First-principles data

## Sr2TiTaO6 (space group Fm-3m)
HSE06 results
electronic DOS in a window of about ±0.4 eV centered on the Fermi energy: 0.191 states/eV per atom

## beta-molybdenum diboride (space group R-3m), Pd substituting for Mo (Pd_Mo), doped with 12.5% palladium
HSE06 results
electronic DOS in a window of about ±0.4 eV centered on the Fermi energy: 0.279 states/eV per atom

## YHfZn2 (space group P4/mmm), Cd substituting for Zn, 1 in 16
HSE06 results
electronic DOS in a window of about ±0.4 eV centered on the Fermi energy: 0.480 states/eV per atom

## rhombohedral Ni3PtCo3Fe (space group R-3m)
HSE06 results
electronic DOS in a window of about ±0.4 eV centered on the Fermi energy: 0.148 states/eV per atom
spin polarization around the Fermi energy: 17.05 %
maximum spin magnetic moment on a single atom: 3.311 μB

## Ti2In5 (space group P4/mbm), Zr substituting for Ti, 1 in 8
r2SCAN+SOC results
electronic DOS in a window of about ±0.4 eV centered on the Fermi energy: 0.621 states/eV per atom

## Zr5N5O2 (space group C2/m), neutral O vacancy, 36-atom cell
HSE06 results
electronic DOS in a window of about ±0.4 eV centered on the Fermi energy: 0.109 states/eV per atom

## corundum-type dititanium trioxide (space group R-3c)
PBEsol+SOC results
electronic DOS in a window of about ±0.4 eV centered on the Fermi energy: 0.585 states/eV per atom

## monoclinic Pd3Te4 (space group C2/m), Br substituting for Te (Br_Te) (4-fold site), 1/16 substitution
HSE06 results
electronic DOS in a window of about ±0.4 eV centered on the Fermi energy: 0.418 states/eV per atom

## tetragonal GaZr2Sb3 (space group P-4m2), W substituting for Zr (W_Zr), 1/8 substitution
PBEsol results
electronic DOS in a window of about ±0.4 eV centered on the Fermi energy: 0.352 states/eV per atom

## monoclinic Ni6Pd2CoFe3 (space group Pm), neutral Ni-on-Pd antisite (Ni_Pd) (next to 2 Co, 4 Fe, 4 Ni and 2 Pd), 24 atoms per supercell
HSEsol results
electronic DOS in a window of about ±0.4 eV centered on the Fermi energy: 0.218 states/eV per atom
spin polarization around the Fermi energy: -12.61 %
net spin magnetization integrated over the cell: 34.95 μB
maximum spin magnetic moment on a single atom: 3.555 μB

## monoclinic HfLaBa2O6 (space group C2/m)
BEEF-vdW results
electronic DOS in a window of about ±0.4 eV centered on the Fermi energy: 0.950 states/eV per atom

## monoclinic AuAgPt8 (space group P2/m)
HISS results
electronic DOS in a window of about ±0.4 eV centered on the Fermi energy: 0.784 states/eV per atom
excess enthalpy over a mechanical mixture of R-3m Pt4Ag and R-3m Pt4Au: -5.531 meV atom⁻¹